Calculated properties

With ωB97M-V//ωB97X-D3(BJ), we obtain for the gas-phase dissociation MoO2Cl(NEtMe) → MoO2Cl + NEtMe (remark: not checked against measurements) a bond dissociation energy (BDE) at 0 K of 3.53 eV.